DFT results

Formula, System, Theory, Remark, Result
a shorted capacitor of tetragonal (P4mm) PbTiO3 (001) between Pt(001) electrodes, "17 cation planes thick, ending in TiO2, at -1% biaxial strain, fcc Pt strained to fit the film, abrupt single-domain model, at the interface that the polarization points away from", r²SCAN+rVV10, not checked against measurements, interlayer spacing between the last cation layer of the film and the first electrode layer 2.41 Å; buckling of the interfacial electrode plane 0.00 Å; Q_Bader/A of the electrode's nearer half 1.93 e/nm²; average atoms-in-molecules (AIM) charge q(O) of the film's outermost oxygen -1.08 e; signed distance from the film's outermost cation plane to its outermost oxygen atom (outward positive) 0.35 Å
ferroelectric o-phase (Pca21) Hf0.5Zr0.5O2 (001) layer between two grounded N-terminated MoN (0001) contacts, "8 cation planes thick, ordered alloy, NiAs-type MoN strained to fit the film, abrupt single-domain model, polarization counted from cubic fluorite, at the interface that the polarization points away from", r²SCAN+rVV10, not checked against measurements; the electrode is strained by up to 8.1%; an electrode reconstructed; the film reconstructed here, interlayer spacing between the last cation layer of the film and the first electrode layer 2.25 Å; buckling of the interfacial electrode plane 0.13 Å; Q_Bader/A of the electrode's nearer half -1.71 e/nm²; average atoms-in-molecules (AIM) charge q(O) of the film's outermost oxygen -0.82 e; signed distance from the film's outermost cation plane to its outermost oxygen atom (outward positive) 0.99 Å
a shorted capacitor of wurtzite AlN (0001) between NbO2-ended SrNbO3(001) electrodes, "8 cation planes thick, cubic perovskite SrNbO3 strained to fit the film, abrupt single-domain model, at the interface that the polarization points away from", r²SCAN+rVV10, not checked against measurements; the electrode is strained by up to 5.7%; an electrode reconstructed, interlayer spacing between the last cation layer of the film and the first electrode layer 2.89 Å; buckling of the interfacial electrode plane 0.81 Å; Q_Bader/A of the electrode's nearer half 4.06 e/nm²; average atoms-in-molecules (AIM) charge q(N) of the film's outermost nitrogen -2.18 e; signed distance from the film's outermost cation plane to its outermost nitrogen atom (outward positive) 0.73 Å
ferroelectric t-BaTiO3(001) (P4mm) between (001)-oriented platinum plates with no voltage across them, "13 cation planes thick, ending in BaO, fcc Pt strained to fit the film, abrupt single-domain model, at the interface that the polarization points away from", r²SCAN+rVV10, not checked against measurements, interlayer spacing between the last cation layer of the film and the first electrode layer 2.67 Å; buckling of the interfacial electrode plane 0.45 Å; Q_Bader/A of the electrode's nearer half 0.00 e/nm²; average atoms-in-molecules (AIM) charge q(O) of the film's outermost oxygen -1.17 e; signed distance from the film's outermost cation plane to its outermost oxygen atom (outward positive) 0.36 Å
Pca2_1 HfO2(111) ferroelectric capacitor with Ir(111) electrodes under short-circuit boundary conditions, "6 cation planes thick, fcc Ir strained to fit the film, abrupt single-domain model, polarization counted from cubic fluorite, at the interface that the polarization points away from", r²SCAN+rVV10, not checked against measurements, interlayer spacing between the last cation layer of the film and the first electrode layer 2.97 Å; buckling of the interfacial electrode plane 0.14 Å; Q_Bader/A of the electrode's nearer half 0.69 e/nm²; average atoms-in-molecules (AIM) charge q(O) of the film's outermost oxygen -1.21 e; signed distance from the film's outermost cation plane to its outermost oxygen atom (outward positive) 1.03 Å
ferroelectric o-phase (Pca21) HfO2 (111) layer between two grounded W-terminated WN (0001) contacts, "6 cation planes thick, NiAs-type WN strained to fit the film, abrupt single-domain model, polarization counted from cubic fluorite, at the interface that the polarization points toward", r²SCAN+rVV10, not checked against measurements; the electrode is strained by up to 5.0%, interlayer spacing between the last cation layer of the film and the first electrode layer 2.78 Å; buckling of the interfacial electrode plane 0.17 Å; Q_Bader/A of the electrode's nearer half 0.03 e/nm²; average atoms-in-molecules (AIM) charge q(O) of the film's outermost oxygen -1.29 e; signed distance from the film's outermost cation plane to its outermost oxygen atom (outward positive) 1.16 Å
ferroelectric o-phase (Pca21) Hf0.5Zr0.5O2 (001) layer between two grounded B-terminated TiB2 (0001) contacts, "8 cation planes thick, ordered alloy, AlB2-type TiB2 strained to fit the film, abrupt single-domain model, polarization counted from cubic fluorite, at the interface that the polarization points toward", r²SCAN+rVV10, not checked against measurements; the film reconstructed here, interlayer spacing between the last cation layer of the film and the first electrode layer 2.19 Å; buckling of the interfacial electrode plane 0.42 Å; Q_Bader/A of the electrode's nearer half -1.38 e/nm²; average atoms-in-molecules (AIM) charge q(O) of the film's outermost oxygen -1.37 e; signed distance from the film's outermost cation plane to its outermost oxygen atom (outward positive) 0.54 Å
a shorted capacitor of tetragonal (P4mm) PbZr0.5Ti0.5O3 (001) between NbO2-ended SrNbO3(001) electrodes, "17 cation planes thick, ending in PbO, ordered alloy, cubic perovskite SrNbO3 strained to fit the film, abrupt single-domain model, at the interface that the polarization points away from", r²SCAN+rVV10, not checked against measurements, interlayer spacing between the last cation layer of the film and the first electrode layer 2.50 Å; buckling of the interfacial electrode plane 0.21 Å; Q_Bader/A of the electrode's nearer half 2.04 e/nm²; average atoms-in-molecules (AIM) charge q(O) of the film's outermost oxygen -1.25 e; signed distance from the film's outermost cation plane to its outermost oxygen atom (outward positive) 0.48 Å
Pca2_1 Hf0.5Zr0.5O2(111) ferroelectric capacitor with Pd(111) electrodes under short-circuit boundary conditions, "6 cation planes thick, ordered alloy, fcc Pd strained to fit the film, abrupt single-domain model, polarization counted from cubic fluorite, at the interface that the polarization points toward", r²SCAN+rVV10, not checked against measurements, interlayer spacing between the last cation layer of the film and the first electrode layer 2.73 Å; buckling of the interfacial electrode plane 0.27 Å; Q_Bader/A of the electrode's nearer half -1.20 e/nm²; average atoms-in-molecules (AIM) charge q(O) of the film's outermost oxygen -1.25 e; signed distance from the film's outermost cation plane to its outermost oxygen atom (outward positive) 0.81 Å
wurtzite Al0.67Sc0.33N(0001) film sandwiched between two Al(111) electrodes under short-circuit boundary conditions, "8 cation planes thick, ordered alloy with zigzag chains of the rarer cation, fcc Al strained to fit the film, abrupt single-domain model, at the interface that the polarization points away from", r²SCAN+rVV10, not checked against measurements; an electrode reconstructed, interlayer spacing between the last cation layer of the film and the first electrode layer 2.59 Å; buckling of the interfacial electrode plane 0.89 Å; Q_Bader/A of the electrode's nearer half 5.68 e/nm²; average atoms-in-molecules (AIM) charge q(N) of the film's outermost nitrogen -2.28 e; signed distance from the film's outermost cation plane to its outermost nitrogen atom (outward positive) 0.57 Å
(001)-oriented polar orthorhombic ZrO2 film (space group Pca2_1) between two short-circuited RuAl(110) electrodes, "8 cation planes thick, CsCl-type RuAl strained to fit the film, abrupt single-domain model, polarization counted from cubic fluorite, at the interface that the polarization points away from", r²SCAN+rVV10, not checked against measurements, interlayer spacing between the last cation layer of the film and the first electrode layer 2.74 Å; buckling of the interfacial electrode plane 0.25 Å; Q_Bader/A of the electrode's nearer half 4.16 e/nm²; average atoms-in-molecules (AIM) charge q(O) of the film's outermost oxygen -1.40 e; signed distance from the film's outermost cation plane to its outermost oxygen atom (outward positive) 1.58 Å
ferroelectric o-phase (Pca21) ZrO2 (001) layer between two grounded O-terminated IrO2 (100) contacts, "8 cation planes thick, rutile IrO2 strained to fit the film, single domain, polarization counted from cubic fluorite, polarity named as it started, at the interface that the polarization points toward", r²SCAN+rVV10, "not checked against measurements; the film didn't stay uniform, so its phase and any polarization are only the starting ones; an electrode reconstructed; an interface reacted; the film reconstructed here", interlayer spacing between the last cation layer of the film and the first electrode layer 1.69 Å; buckling of the interfacial electrode plane 0.39 Å; Q_Bader/A of the electrode's nearer half -1.32 e/nm²; average atoms-in-molecules (AIM) charge q(O) of the film's outermost oxygen -1.14 e; signed distance from the film's outermost cation plane to its outermost oxygen atom (outward positive) 1.15 Å
(0001)-oriented wurtzite Al0.67Sc0.33N between short-circuited aluminum-terminated RuAl(001) electrodes, "8 cation planes thick, ordered alloy with zigzag chains of the rarer cation, CsCl-type RuAl strained to fit the film, abrupt single-domain model, at the interface that the polarization points away from", r²SCAN+rVV10, not checked against measurements; the electrode is strained by up to 5.5%, interlayer spacing between the last cation layer of the film and the first electrode layer 2.49 Å; buckling of the interfacial electrode plane 0.58 Å; Q_Bader/A of the electrode's nearer half 5.79 e/nm²; average atoms-in-molecules (AIM) charge q(N) of the film's outermost nitrogen -2.28 e; signed distance from the film's outermost cation plane to its outermost nitrogen atom (outward positive) 0.66 Å
a shorted capacitor of wurtzite GaN (0001) between NiAl(110) electrodes, "8 cation planes thick, CsCl-type NiAl strained to fit the film, abrupt single-domain model, at the interface that the polarization points away from", r²SCAN+rVV10, not checked against measurements, interlayer spacing between the last cation layer of the film and the first electrode layer 2.64 Å; buckling of the interfacial electrode plane 0.39 Å; Q_Bader/A of the electrode's nearer half 6.25 e/nm²; average atoms-in-molecules (AIM) charge q(N) of the film's outermost nitrogen -1.70 e; signed distance from the film's outermost cation plane to its outermost nitrogen atom (outward positive) 0.73 Å
"IrAl(001)/KNbO3(001)/IrAl(001) capacitor (P4mm film, Ir-terminated electrodes) under short-circuit boundary conditions", "17 cation planes thick, ending in KO, CsCl-type IrAl strained to fit the film, abrupt single-domain model, at the interface that the polarization points away from", r²SCAN+rVV10, not checked against measurements; the electrode is strained by up to 6.1%, interlayer spacing between the last cation layer of the film and the first electrode layer 2.54 Å; buckling of the interfacial electrode plane 0.25 Å; Q_Bader/A of the electrode's nearer half 1.76 e/nm²; average atoms-in-molecules (AIM) charge q(O) of the film's outermost oxygen -1.10 e; signed distance from the film's outermost cation plane to its outermost oxygen atom (outward positive) 0.42 Å
short-circuited W(110)/Pca2_1-Hf0.5Zr0.5O2(001)/W(110) heterostructure, "8 cation planes thick, ordered alloy, bcc W strained to fit the film, abrupt single-domain model, polarization counted from cubic fluorite, with 1/2 F added for each outermost cation at its top interface, polarized away from the top interface, at the interface that the polarization points away from", r²SCAN+rVV10, not checked against measurements, interlayer spacing between the last cation layer of the film and the first electrode layer 3.10 Å; buckling of the interfacial electrode plane 0.38 Å; Q_Bader/A of the electrode's nearer half 5.12 e/nm²; average atoms-in-molecules (AIM) charge q(F) of the film's outermost fluorine -0.79 e; average atoms-in-molecules (AIM) charge q(O) of the film's outermost oxygen -1.23 e; signed distance from the film's outermost cation plane to its outermost fluorine atom (outward positive) 1.20 Å
a shorted capacitor of wurtzite AlN (0001) between Mo-ended MoN(0001) electrodes, "8 cation planes thick, NiAs-type MoN strained to fit the film, abrupt single-domain model, at the interface that the polarization points away from", r²SCAN+rVV10, not checked against measurements, interlayer spacing between the last cation layer of the film and the first electrode layer 2.65 Å; buckling of the interfacial electrode plane 0.08 Å; Q_Bader/A of the electrode's nearer half 4.10 e/nm²; average atoms-in-molecules (AIM) charge q(N) of the film's outermost nitrogen -2.16 e; signed distance from the film's outermost cation plane to its outermost nitrogen atom (outward positive) 0.80 Å
a shorted capacitor of polar (Pca21) Hf0.5Zr0.5O2 (001) between Mo(110) electrodes, "8 cation planes thick, ordered alloy, bcc Mo strained to fit the film, abrupt single-domain model, polarization counted from cubic fluorite, with 1 O removed for each outermost cation at its top interface, polarized toward the top interface, at the interface that the polarization points toward", r²SCAN+rVV10, not checked against measurements; the film reconstructed here, interlayer spacing between the last cation layer of the film and the first electrode layer 2.40 Å; buckling of the interfacial electrode plane 0.29 Å; Q_Bader/A of the electrode's nearer half -4.81 e/nm²
wurtzite-structured Al0.67Sc0.33N(0001) thin film with zirconium (0001) top and bottom electrodes shorted together, "8 cation planes thick, ordered alloy with zigzag chains of the rarer cation, hcp Zr strained to fit the film, single domain, at the interface that the polarization points toward", r²SCAN+rVV10, not checked against measurements; an interface reacted, interlayer spacing between the last cation layer of the film and the first electrode layer 2.38 Å; buckling of the interfacial electrode plane 0.18 Å; Q_Bader/A of the electrode's nearer half 9.95 e/nm²; average atoms-in-molecules (AIM) charge q(N) of the film's outermost nitrogen -2.15 e; signed distance from the film's outermost cation plane to its outermost nitrogen atom (outward positive) 3.71 Å
HfO2(100) thin-film capacitor (tetragonal P42/nmc polymorph) with Ti-terminated TiN(111) electrodes at zero bias (short circuit), "8 cation planes thick, clamped to the polar phase's lattice, pseudocubic indices, fourfold axis in the plane along the polar phase's long axis, rock-salt TiN strained to fit the film, abrupt single-domain model, at the narrower of its two interfaces", r²SCAN+rVV10, not checked against measurements, interlayer spacing between the last cation layer of the film and the first electrode layer 2.64 Å; buckling of the interfacial electrode plane 0.25 Å; Q_Bader/A of the electrode's nearer half 6.05 e/nm²; average atoms-in-molecules (AIM) charge q(O) of the film's outermost oxygen -1.41 e; signed distance from the film's outermost cation plane to its outermost oxygen atom (outward positive) 1.50 Å
wurtzite GaN(0001) sandwiched between short-circuited N-terminated MoN(0001) electrodes, "8 cation planes thick, NiAs-type MoN strained to fit the film, abrupt single-domain model, at the interface that the polarization points away from", r²SCAN+rVV10, not checked against measurements; an electrode reconstructed, interlayer spacing between the last cation layer of the film and the first electrode layer 2.06 Å; buckling of the interfacial electrode plane 0.19 Å; Q_Bader/A of the electrode's nearer half -1.78 e/nm²; average atoms-in-molecules (AIM) charge q(N) of the film's outermost nitrogen -1.02 e; signed distance from the film's outermost cation plane to its outermost nitrogen atom (outward positive) 0.65 Å
ferroelectric t-KNbO3(001) (P4mm) between (001)-oriented palladium plates with no voltage across them, "16 cation planes thick, ending in NbO2 below and KO above, fcc Pd strained to fit the film, abrupt single-domain model, polarized toward the top interface, at the interface that the polarization points away from", r²SCAN+rVV10, not checked against measurements, interlayer spacing between the last cation layer of the film and the first electrode layer 2.29 Å; buckling of the interfacial electrode plane 0.00 Å; Q_Bader/A of the electrode's nearer half 0.01 e/nm²; average atoms-in-molecules (AIM) charge q(O) of the film's outermost oxygen -1.17 e; signed distance from the film's outermost cation plane to its outermost oxygen atom (outward positive) 0.10 Å
"RhAl(001)/PbTiO3(001)/RhAl(001) capacitor (P4mm film, Rh-terminated electrodes) under short-circuit boundary conditions", "17 cation planes thick, ending in PbO, CsCl-type RhAl strained to fit the film, abrupt single-domain model, at the interface that the polarization points away from", r²SCAN+rVV10, not checked against measurements; the electrode is strained by up to 7.8%, interlayer spacing between the last cation layer of the film and the first electrode layer 2.58 Å; buckling of the interfacial electrode plane 0.19 Å; Q_Bader/A of the electrode's nearer half 1.69 e/nm²; average atoms-in-molecules (AIM) charge q(O) of the film's outermost oxygen -1.09 e; signed distance from the film's outermost cation plane to its outermost oxygen atom (outward positive) 0.53 Å
a shorted capacitor of wurtzite AlN (0001) between N-ended HfN(111) electrodes, "8 cation planes thick, rock-salt HfN strained to fit the film, abrupt single-domain model, at the interface that the polarization points toward", r²SCAN+rVV10, not checked against measurements, interlayer spacing between the last cation layer of the film and the first electrode layer 1.87 Å; buckling of the interfacial electrode plane 0.00 Å; Q_Bader/A of the electrode's nearer half -7.23 e/nm²; average atoms-in-molecules (AIM) charge q(N) of the film's outermost nitrogen -2.39 e; signed distance from the film's outermost cation plane to its outermost nitrogen atom (outward positive) -0.61 Å